Computed values

Crystal & Space group & Functional & Interband contribution to ε$_{2}$ at 3 eV & Interband contribution to ε$_{2}$ at 5 eV \\
\hline
cubic intermetallic SrLaPd$_{4}$ & F$\bar{4}$3m, No. 216 & DFT-r2SCAN & 18 & 7.4 \\